DFT results

[HSE06+D3] orthorhombic Tl₂O₂ClBr (space group Pmm2), nanosheet, 1-layer slab: average nearest-neighbor distance = 2.351 angstrom, out-of-plane distance between the outermost atoms = 5.951 angstrom, unit-cell edge length a = 3.718 angstrom, b-axis length = 4.148 angstrom
[hybrid DFT (HSE06)] (100) orthorhombic RbBa₂TaO₅ surface (space group Immm), 8.1 Å thick: average nearest-neighbor distance = 2.207 angstrom, slab thickness d between the centres of the outermost atoms = 6.646 angstrom, minimum distance between any two atoms = 1.854 angstrom
[DFT (r2SCAN)] (010) orthorhombic ordered W₀.₇₅Mo₀.₂₅N surface (space group Pmn2₁), 11.4 Å thick: average nearest-neighbor distance = 2.129 angstrom, slab thickness d between the centres of the outermost atoms = 9.852 angstrom, minimum distance between any two atoms = 2.072 angstrom
[DFT-PBEsol] (110) zircon-type holmium orthoarsenate surface, 7.5 Å thick: average nearest-neighbor distance = 1.795 angstrom, slab thickness d between the centres of the outermost atoms = 6.913 angstrom, minimum distance between any two atoms = 1.694 angstrom
[DFT (r2SCAN)] (010) monoclinic Hf₃Ni₂Si₄ surface (space group C2/m), 7.8 Å thick: average nearest-neighbor distance = 2.403 angstrom, slab thickness d between the centres of the outermost atoms = 6.214 angstrom, minimum distance between any two atoms = 2.179 angstrom
[DFT (r2SCAN)] (101̄0) hexagonal Ti₃Ni₃Ge₂Si surface (space group P6̄2m), 16.0 Å thick: average nearest-neighbor distance = 2.430 angstrom, slab thickness d between the centres of the outermost atoms = 14.79 angstrom, minimum distance between any two atoms = 2.328 angstrom
[DFT-PBEsol] Mn4CuO8 (space group C2/m), (100) surface, 3.8 Å film: average nearest-neighbor distance = 1.788 angstrom, slab thickness d between the centres of the outermost atoms = 2.476 angstrom, minimum distance between any two atoms = 1.767 angstrom
[DFT (r2SCAN)] GaSb (space group I-4m2), (100) surface, 8.2 Å film: average nearest-neighbor distance = 2.800 angstrom, slab thickness d between the centres of the outermost atoms = 5.630 angstrom, minimum distance between any two atoms = 2.761 angstrom
[DFT (r2SCAN)] (101) tetragonal MgTiAu₄ surface (space group P4/mmm), 12.7 Å thick: average nearest-neighbor distance = 2.751 angstrom, slab thickness d between the centres of the outermost atoms = 11.74 angstrom, minimum distance between any two atoms = 2.591 angstrom
[hybrid DFT (HSE06)] MgPb4S2Se3 (space group R3m), (11-20) surface, 4.2 Å film (remark: doubtful: the cells may differ in a second way, such as a distortion that only some of them made, so their differences needn't come from the stated change): average nearest-neighbor distance = 2.681 angstrom, slab thickness d between the centres of the outermost atoms = 2.115 angstrom, minimum distance between any two atoms = 2.504 angstrom
[hybrid DFT (HSE06)] monoclinic TaNbSnO₆ (space group Cm) (remark: doubtful: two programs disagree under PBEsol): average nearest-neighbor distance = 1.903 angstrom
[DFT (r2SCAN)] (101) tetragonal Zr₅VRu₄ surface (space group P4/mmm), 12.7 Å thick: average nearest-neighbor distance = 2.737 angstrom, slab thickness d between the centres of the outermost atoms = 12.12 angstrom, minimum distance between any two atoms = 2.552 angstrom
[DFT (r2SCAN)] tetragonal NiGe (nickel germanide) (space group P4/nmm), (001) face, 9.6 Å thick: average nearest-neighbor distance = 2.343 angstrom, slab thickness d between the centres of the outermost atoms = 8.013 angstrom, minimum distance between any two atoms = 2.301 angstrom
[DFT (r2SCAN)] (100) tetragonal Ti₂Pt₂In surface (space group P4/mbm), 3.7 Å thick: average nearest-neighbor distance = 2.629 angstrom, slab thickness d between the centres of the outermost atoms = 3.082 angstrom, minimum distance between any two atoms = 2.555 angstrom
[DFT (r2SCAN)] (010) monoclinic InGeTe₃ surface (space group P2₁/m), 4.2 Å thick: average nearest-neighbor distance = 2.662 angstrom, slab thickness d between the centres of the outermost atoms = 3.868 angstrom, minimum distance between any two atoms = 2.614 angstrom
[DFT-PBEsol] (110) cubic Co₂GaGe surface (space group Fm3̄m), 8.1 Å thick: average nearest-neighbor distance = 2.404 angstrom, slab thickness d between the centres of the outermost atoms = 6.531 angstrom, minimum distance between any two atoms = 2.351 angstrom